DFT results

Formula	Space group	System	Method	Remark	Result
FeSbO2At	P21/m	-	r2SCAN+rVV10	-	calculated layer band gap 0.28 eV; calculated layer band gap with spin-orbit coupling 0.25 eV
Hg2CdSe3(001) slab	Cc	top layer half a plane of Hg2Cd, then 3 Se	r2SCAN+rVV10	-	mean surface energy 0.73 J/m²; mean tensile surface stress averaged over directions 0.7 N/m
Na2TiCl4(011) slab	Pbam	top layer NaCl, then Cl	r2SCAN+U	-	calculated gap at face 1.84 eV
Ni4Ge3Si(100) slab	P21/m	top layer half a plane of Ni, then Ni	r²SCAN	-	outer atoms move out from slab middle (Ni) -0.14 Å
Ca2SnSe3	Immm	(001) surface, ending in half a plane of SnSe over CaSe	r2SCAN+rVV10	-	surface energy 0.59 J/m2
Cu2InGaTe2Se2	C2	Mg_{Cu} center, 2b (0 0.27 0.5), allowed μi giving the lowest defect E_form	r2SCAN+rVV10 with HSE06 band edges	-	formation energy with Fermi level at valence band top (charge +1) 0.10 eV; formation energy with Fermi level at valence band top (charge 0) 1.06 eV
cubic diindium trioxide	-	C_{O}–Zr_{In} complex	HSE	-	metastable transition level above valence band (+4/+3) 2.00 eV; metastable transition level below conduction band (+4/+3) 0.61 eV; metastable transition level above valence band (+1/0) 2.46 eV; metastable transition level below conduction band (+1/0) 0.14 eV
CsTmZnTe3(011) slab	Cmcm	top layer Zn, then Te, from the bulk band edges	r2SCAN+rVV10	4f levels left out	electron affinity 3.18 eV
Nb4CrSi3	I4/mcm	(100) surface, ending in Nb over Si	r²SCAN	-	outer atoms move out from slab middle (Nb) -0.11 Å
MgMnRh4Ga2(001) slab	P4/mmm	top layer 2 Rh, then MnGa	r²SCAN	-	work function 4.16 eV
strontium selenite	P21/c	S_{O} center, Wyck. 4e, frac. coords [0.35, -0.06, 0.77]	HSE	-	transition level above valence band (+4/0) 0.68 eV; transition level below conduction band (+4/0) 5.21 eV
rutile GeO2	P42/mnm	As on Ge's site next to a vacancy of Ge	r²SCAN	As_Ge–v_Ge can rearrange into a lower defect	lowest energy found relative to the nearest pair (charge -3, 4.41 Å apart) 1.02 eV
Al4C2SeS	I-4	Se vacancy	r2SCAN with HSE06 band edges	further charges may be stable	transition level above valence band (+2/+1) 1.31 eV; transition level below conduction band (+2/+1) 0.97 eV; transition level above valence band (+1/0) 1.59 eV; transition level below conduction band (+1/0) 0.70 eV
Sr2Ru0.267Rh0.733O4	I4/mmm	random solid solution	r²SCAN	-	mean sizes of spin moments in atomic spheres (Rh) 0.40 μB; mean sizes of spin moments in atomic spheres (Ru) 1.39 μB; mean sizes of spin moments in atomic spheres (O) 0.09 μB
TaW	Pm-3m	(111) surface, ending in W over Ta and, on the other side, ending in Ta over W	r²SCAN	-	mean surface energy 3.53 J/m²; mean tensile surface stress averaged over directions 1.5 N/m
Zn5TeSe4	I-4m2	interstitial H	r2SCAN with HSE06 band edges	-	transition level above valence band (+1/-1) 1.25 eV; transition level below conduction band (+1/-1) 0.82 eV
FeCo2Al3	P4/mmm	(001) surface, ending in Fe over Al	r²SCAN	-	work function 4.28 eV
BiCuO2	P21/m	Cl_{O} center, Wyckoff 2e, fractional coordinates (0.8, 0.25, 0.92), defect formation energy minimized over allowed chemical potentials	r2SCAN+rVV10 with HSE06 band edges	-	formation energy with Fermi level in mid gap 1.75 eV
chalcopyrite MgSnAs2	I-42d	C on As's site, in the growth that favours it most	r2SCAN+rVV10 with HSE06 band edges	-	formation energy with Fermi level in mid gap 2.78 eV
Ca2GaMoO6(001) slab	P21/c	top layer 2 O, then GaMo, from the bulk band edges	r2SCAN+U	-	ionization energy 5.22 eV
Bi6HfO8(PO4)2	C2	F_{O} center, Wyckoff 2b, (x, y, z) = (0, 0.76, 0.5)	r2SCAN with HSE06 band edges	-	transition level above valence band (+1/0) 3.83 eV; transition level below conduction band (+1/0) 0.28 eV; transition level above valence band (0/-1) 3.86 eV; transition level below conduction band (0/-1) 0.26 eV
Ca2Hf7O16(0001) slab	R-3	top layer 3 O, then 3 Hf, from the bulk band edges	r²SCAN	-	electron affinity 1.73 eV
Cd5SeS4	R3m	N_{S} center, Wyckoff position 3a (0, 0, 0.25)	r2SCAN+rVV10 with HSE06 band edges	further charges may be stable	unpaired electrons (charge 0) 1; unpaired electrons (charge -1) 0.00
Li3BO3	P21/c	F on O's site, site 4e at 0.47 0.14 0.4, in the growth that favours it most	r2SCAN with HSE06 band edges	-	formation energy with Fermi level at valence band top (charge +1) -2.28 eV; formation energy with Fermi level at valence band top (charge 0) 2.92 eV; formation energy with Fermi level at valence band top (charge -1) 7.93 eV